Calculations on an O atom (neighbours Ga at 2.12 Å (which has 5 O), In at 2.12 Å (6 O), In at 2.17 Å (5 O), In at 2.18 Å (4 O); 3.75 Å from the defect) at an O vacancy holding one H (charge 0; as H on metal; the missing O was bonded to 4 In; nearest metals In at 2.1 Å, In at 2.2 Å, In at 2.6 Å, In at 2.7 Å and Ga at 3.6 Å) in underdense amorphous InGaZnO<sub>4</sub> of density 5.53 g/cm³ with HSE06 on r2SCAN geometries (remark: not checked against measurements; a learned potential made the glass; this form is never the stable one in HSE06) yield a ¹⁷O isotropic hyperfine coupling constant of -35.7 MHz, a ¹⁷O hyperfine coupling A<sub>xx</sub> (smallest-magnitude principal value) of -25.7 MHz, a ¹⁷O hyperfine principal value (intermediate in magnitude) of -25.8 MHz and a principal ¹⁷O hyperfine coupling constant of largest magnitude of -55.7 MHz.